We ran ωB97M-V//ωB97X-D3(BJ) on gaseous CF2Cl (name: chlorodifluoromethyl radical) (remark: not checked against measurements) and found that its VIE is 9.90 eV, its E(neutral) − E(anion) with both at the neutral equilibrium geometry is 0.62 eV and its anion VDE is 3.59 eV.

When the reaction Mo((CH3)3CN)2(N(CH3)2)2* → Mo(CH3C(CH2)(CH3)N)((CH3)3CN)(N(CH3)2)2* + H* on Si-terminated hexagonal MoSi2(10-11) is calculated with rev-vdW-DF2 (remark: this method missed its lab check; a lower path, on which other bonds change too, may exist), the activation barrier relative to the adsorbed reactant is 1.56 eV and the apparent activation energy relative to the gas-phase reactant is -0.79 eV.